{"formula": "BH₃* on Mo(111)", "xc": "detailed balance with unit sticking on r2SCAN+rVV10//rev-vdW-DF2", "remark": "the same calculation in rev-vdW-DF2 missed its lab check on binding energies", "common logarithm of the desorption rate coefficient k_des in s⁻¹ at 200 °C": -16.3, "common logarithm of the desorption rate coefficient k_des in s⁻¹ at 300 °C": -10.5, "common logarithm of the desorption rate coefficient k_des in s⁻¹ at 400 °C": -6.5}